First-principles data

r2SCAN meta-GGA predicts that a neutral Ta-on-Sn antisite in TaSn2 (space group I4/mcm) (supercell of 24 atoms) has a mean outward displacement of first-shell atoms from the defect site of -0.087 Å and a displacement d_max of the most displaced host atom of 0.254 Å.
DFT (PBEsol) gives the (100) facet of ordered AgIn0.5Ga0.5Te2 (space group I-42m) (9.4 Å thick layer) an ionisation energy of 4.73 eV.
DFT-LDA predicts that a neutral S monovacancy (4-fold site) in ordered PbS0.75Te0.25 (space group Cm) (supercell of 32 atoms) has a computed occupied-unoccupied gap of 0.000 eV.
DFT-LDA gives the (100) facet of Ca2Zr3O8 (space group C2/m) (10.5 Å thick layer) an ionisation energy of 4.40 eV.